{"formula": "ordered InSb0.75As0.25", "sg": "P3m1", "xc": "LDA", "density of states within about 0.2 eV of the Fermi level [states/eV per atom]": 0.041}
{"formula": "Ta4NiPd5", "sg": "Cmmm", "xc": "HSE12", "calculated band gap [eV]": 0.00}
{"formula": "Ga3AlPAs3", "sg": "P3m1", "case": "ε_biax = -1% in the (0001) plane", "xc": "GFN1-xTB (tight binding)", "remark": "without LO-TO splitting", "highest zone-center phonon [cm⁻¹]": 345}
{"formula": "CuSi", "sg": "Immm", "case": "pressure: 2.5 GPa", "xc": "PBEsol", "calculated band gap [eV]": 0.00}
{"formula": "cadmium diphosphide", "sg": "Pna21", "xc": "PBEsol", "elastic Debye temperature [K]": 309.7}
{"formula": "Li3YSc2S3Te3", "sg": "P31m", "case": "ε_biax = -1.6% in the (10-10) plane", "xc": "PET-OMAD-S (machine-learned potential)", "volume [Å³ per atom]": 23.6}
{"formula": "BiTeF", "sg": "P3m1", "xc": "rVV10", "bulk modulus [GPa]": 37}
{"formula": "Ta4CoSi", "sg": "I422", "case": "+1.6% uniaxial strain along [110], other dimensions held", "xc": "PET-OMat-S (machine-learned potential)", "energy relative to the unstrained cell [meV/atom]": 4.058, "uniaxial stress, positive in tension [GPa]": 5.031}